Computed values

Crystal  Symmetry  System  Theory  Result
Pt5 Rh4 Zn1  P4/mmm  (110) surface, 3.9 Å thick film  r2SCAN+SOC  density of states within about 0.2 eV of the Fermi level 1.566 states/eV per atom
Ir2 Pd1 Si2  P4/mbm  (100) surface, 7.0 Å thick film  r2SCAN  density of states within about 0.2 eV of the Fermi level 0.467 states/eV per atom
Mg4 Pd1 Zn2  R3̄m  (0001) surface, 21.6 Å thick film  PBEsol  density of states within about 0.2 eV of the Fermi level 0.362 states/eV per atom
Hf1 Mg1 Sn2  R3̄m  -  PBEsol  density of states within about 0.2 eV of the Fermi level 0.392 states/eV per atom; mean Fermi velocity 7.713 10⁵ m/s
Au1 In1 Zr1  P6₃mc  (112̄0) surface, 6.9 Å thick film  TM  density of states within about 0.2 eV of the Fermi level 0.973 states/eV per atom
Ir7Rh3  C2/m  (010) surface, 3.8 Å film  r2SCAN+SOC  density of states within about 0.2 eV of the Fermi level 1.772 states/eV per atom
AuCu2InSn4  P-3m1  (10-10) surface, 11.3 Å film  BEEF-vdW  density of states within about 0.2 eV of the Fermi level 0.376 states/eV per atom
Y2PTe  R-3m  (11-20) surface, 8.1 Å film  r2SCAN  density of states within about 0.2 eV of the Fermi level 0.480 states/eV per atom